{"compound": "rhombohedral yttrium oxyfluoride", "system": "P-on-O substitution (PO)", "method": "DD-RSH-CAM", "remark": "an unsure finite-size correction; the host's gap may be too wide; this method missed its lab check", "transition level (+5/+7) above Ev [eV]": 4.03, "transition level (+5/+7) below Ec [eV]": 4.49}
{"compound": "B-niobia", "system": "Ir-on-Nb substitution (IrNb)", "method": "DD-RSH-CAM", "remark": "spin-orbit coupling matters here, and is left out; less sure for a partly filled d or f shell; a charge may not be stable", "double acceptor level (-2/-1) above Ev [eV]": 2.81, "double acceptor level (-2/-1) below Ec [eV]": 2.01}
{"compound": "C on Se's site beside a vacancy of Se in the same plane in free-standing monolayer 2H-MoSe2", "method": "r²SCAN+rVV10", "remark": "such values missed their lab check", "double acceptor level (-2/-1) above Ev [eV]": 1.88, "double acceptor level (-2/-1) below Ec [eV]": -0.31, "vacuum-aligned ε(-1/-2) [eV]": -3.70}
{"compound": "rhombohedral lanthanum aluminum oxide", "space_group": "R3̄c", "system": "complex formed by a F-on-O substitution and a Mg-on-Al substitution (FO–MgAl), in its lowest form at each charge", "method": "HSE06", "remark": "not checked against measurements", "double donor level (+1/+2) above Ev [eV]": 0.09}